We ran DFT-r2SCAN on a (100)-oriented tetragonal AlGaZn2Ca surface (I-4m2) (6.1 Å film) and found that its mean NN distance is 2.617 Å, its slab thickness between the outermost nuclei is 4.253 Å and its minimum nearest-neighbour distance is 2.406 Å.
We ran DFT-r2SCAN on a (110)-oriented cubic AuPdCa2 surface (Fm-3m) (10.0 Å film) and found that its surface energy σ is 0.71 J/m^2.
We ran DFT-r2SCAN on Cu substituting for Au in HfAuIn (Cmcm) (1 in 10) and found that its near-Fermi-level density of states (DOS, window half-width ≈ 0.4 eV) is 0.350 states/eV per atom.
When rhombohedral Sn3Nb6Hf6Si (R-3) is calculated with DFT-r2SCAN, the volume per atom is 19.6 Å³ per atom.
We ran PBEsol+DMFT on monoclinic AlMnSc2C (C2/m) and found that its largest paramagnetic-state d-shell local moment at long times is 0.466 Bohr magnetons, its maximum instantaneous local moment of a d shell is 2.037 Bohr magnetons and its quasiparticle mass renormalization is 1.353.
We ran DFT-PBEsol on a (100)-oriented orthorhombic NiSrAs2 surface (Cmcm) (8.7 Å film) and found that its WF is 3.60 eV.
When Hf2TaSSe5 (Cm) is calculated with DFT (LDA) (remark: doubtful: it includes the strain energy of another functional's geometry), the ΔE_f is -1.19 eV/atom.
We ran DFT-PBEsol on La3UAs4 (Pm-3m) and found that its net spin moment is 0.33 Bohr magnetons per atom.
When substitutional P on the B site (site 1 of 3) in tetragonal YB4 (yttrium tetraboride) (P4/mbm) (1 in 32) is calculated with r2SCAN+SOC, the energy of substitution is 3.58 eV.
When substitutional Ti on the vanadium site in a sheet of V2PtS6 (1 in 6) is calculated with DFT-PBEsol, the near-Fermi-level density of states (DOS, window half-width ≈ 0.4 eV) is 0.267 states/eV per atom.
We ran rMS-RPBEl on monoclinic Cr3KCs2Te6 (C2/m) (remark: doubtful) and found that its effective mass of electrons is 0.33 m_0.
We ran MACE-MPA-0 (machine-learned potential) on ZrCo6Si6 (P6/mmm) and found that its bulk modulus B is 202 GPa.
When substitutional Cl on the O site (4-fold site) in hexagonal ScRbSe2O6 (P6_3mc) (1 in 24) is calculated with DFT-r2SCAN, the energy of substitution is 1.68 eV.
We ran DFT-HSE06 on substitutional Bi on the Y site in scheelite-type yttrium orthovanadate (I4_1/a) (1 in 4) and found that its energy of substitution is 7.09 eV.
When the (010) surface of La2PdZn (P21/m) (9.2 Å film) is calculated with DFT-HSE06 (remark: doubtful: it includes the strain energy of another functional's geometry), the surface energy σ is 0.85 J/m^2.
When substitutional Cd on the Pt site in CuAu-type PtNi (12.5% Cd) is calculated with vdW-DF-cx+SOC (remark: doubtful), the net μ_spin per cell is 4.922 Bohr magnetons and the max. atomic spin moment m_s is 0.432 Bohr magnetons.